Formula & Space group & Theory & Remark & Result \\
\hline
MnNbSe$_4$ & P$\bar{6}$m2 & DFT (PBE) & doubtful: it includes the strain energy of another functional's geometry & formation enthalpy -0.62 eV/atom \\
ordered AlAs$_{0.5}$Sb$_{0.5}$ & R3m & DFT (PBE) & - & m$_e$* 0.09 m0 \\